Computed values

HfZrO4 [No. 7], N_{O}-N_{O}, polar orthorhombic phase, Hf and Zr in alternate (001) planes, charge +3, spin 1/2, on the O site with 2 Hf and 1 Zr at a mean 2.11 Å and the O site with 2 Hf and 2 Zr at a mean 2.19 Å, about C1 symmetry, nucleus: Zr with 5 O at 1.97 to 2.20 Å and 2 N at 2.26 to 2.42 Å, 2.42 Å from the atom with the most spin by DD-PBE0 on HSE06 geometries → C_Q(⁹¹Zr) -57.8 MHz, net unpaired spin inside the atomic Voronoi polyhedron 0.060 electrons
zinc-blende SiGe [F-43m], Ga on Si's site next to interstitial H, an ordered alloy, net spin 1 μB at charge -1 and 0 μB at charge -2, in a metastable form at charge -1 by r2SCAN meta-GGA (remark: one charge is never the lowest (negative U); the pair isn't bound at some charges; depends on the cell's size; such energies were too low in their lab check) → E_em for electron capture at q = -1 (vertical, if radiative) 0.39 eV, vertical photoionisation energy for electron release from charge state -2 0.52 eV, vertical PL energy, valence band hole captured by the defect at q = -2 0.25 eV, optical ionization energy (vertical) for hole detrapping from charge -1 0.38 eV
otherwise adsorbate-free GaP(110), reaction Al(CH3)2* → AlCH3* + CH3* (decomposition of an adsorbed fragment; the group's CH3 moves to a surface Ga atom that is bonded to its site, and its Al atom bonds to a surface P atom that is two bonds from its site) at two bonded surface atoms (Ga-CH3 and P-Al(CH3)2), cell area 1.25 nm² by r2SCAN+rVV10 (remark: its k-points omit Γ, so the gap may be too wide; the initial surface has a lower form; the surface rearranged as it relaxed) → calculated E_gap (thin slab, incl. surface states, before reaction) 1.92 eV
arsenic vacancy (V_As) close to the interface of gallium-terminated GaAs(001) with Al2O3, interface 1 (Al2O3 on the upper cation-terminated (001) face of GaAs), 7.6 Å into GaAs, bonded to 4 Ga by HISS (remark: one site in one model; shallow levels aren't counted; the defect moves or rebonds away from this site) → equilibrium charge state with E_F = E_VBM of GaAs 3 e, stable charge q at the GaAs conduction-band edge Fermi level position -3 e
one layer of GaTe, isostructural with monolayer GaSe, placed on one polar layer of α-In2Se3, 1×1 to 1×1 matching with the polar layer strained, dipole pointing at GaSe-type GaTe on the fourfold side by optB86b-vdW (remark: not checked against measurements; sensitive to the choice of valence shells) → interlayer binding energy 19.35 meV/Å², van der Waals gap (distance between facing atomic planes) 3.120 angstrom
α-Al2O3 [No. 167], Mo_{i}, total spin moment of 3 μB in the +3 charge state and 2 μB in the +2 charge state by HSE06 hybrid DFT (remark: the same atoms are lower as another defect) → E(+2/+3) - E_VBM 2.90 eV, E_CBM - E(+2/+3) 5.22 eV
amorphous In-Ga oxide (In:Ga = 1:1), In atom (bonded to 6 O at 2.10 to 2.24 Å), defect-free, quenched sample 6 by r2SCAN meta-GGA (remark: such values missed their lab check, which had only other elements; a learned potential made the glass) → ¹¹⁵In nuclear quadrupole coupling constant (C_Q) 95 MHz, EFG asymmetry parameter η 0.88
the reaction NiCp(NO)* → Ni(NO)* + (Cp)* on Ni-terminated δ-Ni2Si(100) (axes b < a < c) precovered with 4.8 I per nm², 1.05 nm² cell by rev-vdW-DF2 (remark: this method missed its lab check on clean surfaces' barriers; the saddle has no imaginary mode on a rigid slab; the clean surface was searched harder than the layer; it binds differently on the clean surface) → ΔE_a,app (covered − clean), with gas-phase reference states 1.32 eV
bare Ir(111), band of the C-C stretch of CH bonded to two C and Ru (mixed with the bend of CH bonded to two C and Ru; the lower in wavenumber of 2 such; 5 modes per cell) at the reacting site after the step Ru(EtCp)2 → C14H17Ru* + H* (Ru(EtCp)2 dissociates at a C-H bond of an ethyl's CH3), 1.0 nm² cell by GGA-PBEsol (remark: the product may have lower forms) → bond length averaged over the stretching bonds 1.433 angstrom
adsorbed SiHCl2 on the mixed Co/Si-terminated (100) surface of CoSi with an ethylcyclopentadienyl (EtCp) precoverage of 1.9 per nm², supercell area of 1.56 nm² by optB88-vdW//rev-vdW-DF2 (remark: the same calculation in rev-vdW-DF2 missed its lab check on clean surfaces; the clean surface's cell may differ in width) → change in E_ads with respect to the pristine surface (positive = less strongly bound) 0.06 eV
Nb [No. 229], substitutional Zn on the Nb site at the 1/2⟨111⟩ edge dislocation, b = 1/2⟨111⟩, ξ ∥ ⟨112⟩, (110) glide plane, defect repeated periodically every 8.0 Å along the line by GGA-PBEsol → distance r from the core center, most stable site 0.8 angstrom
interstitial H atom near the interface of Si3N4 with GaN(1-100), 5.8 Å into the GaN from interface 2, bonded to 1 Ga + 1 N at charge +1, bonded to 3 Ga at charge -1, Fermi level at the VBM of GaN, against H2 molecules by HSE06 hybrid DFT (remark: one site in one model; the H stays a proton, with its electrons on the stack's own atoms; not checked against measurements) → ΔH_f (q = 0) 2.91 eV
surface reaction NH3* + I* → NH2* + HI* on D0₂₃-structured ZrAl3(110) terminated by Al by harmonic transition-state theory on r2SCAN+rVV10//rev-vdW-DF2 (remark: the same calculation in rev-vdW-DF2 missed its lab check on barriers) → log10 k_fwd (s⁻¹ per site, unit coverages) at 200 °C -8.6, log10 k_fwd (s⁻¹ per site, unit coverages) at 300 °C -5.0, log10 k_fwd (s⁻¹ per site, unit coverages) at 400 °C -2.5, log10(k_rev/s⁻¹) at 300 °C, per site at unit coverages 4.0
reactant-side complex (gas-phase protolysis, Hf(CH3O)2(NH2)2 + NH3 → Hf(CH3O)(NH2)3 + CH3OH), total electron spin 0 by PW6B95-D3(BJ)//ωB97X-D3(BJ) (remark: not checked against measurements) → relative enthalpy ΔH at 298 K (isolated reactants taken as zero) -53.2 kJ/mol
GaAs, Ga_{As}-N_{As}, charge -2, atom: N with 4 Ga at 2.03 to 2.12 Å, part of the defect by r2SCAN ΔSCF (remark: such values missed their lab check; one k-point can split like atoms by about 0.3 eV) → N 1s core-level shift with respect to N_As in the 0 charge state -0.59 eV, N 1s BE shift due to initial-state effects, relative to the N-on-As defect at q = 0 -0.59 eV, final-state contribution to the N 1s core-level shift relative to N on the As site in charge state 0 0.00 eV
amorphous In-Ga-Zn oxide (In:Ga:Zn = 1:4:1), O atom (bonded to 1 In and 2 Ga; 3.95 Å from the defect) at interstitial H (charge +1; as a hydroxyl; nearest metals Ga at 2.3 Å, Zn at 2.3 Å, Ga at 2.4 Å, Ga at 2.5 Å and In at 2.8 Å) by LAK on r2SCAN geometries (remark: such values missed their lab check; a learned potential made the glass) → ¹⁷O quadrupole coupling constant (C_Q) 4.87 MHz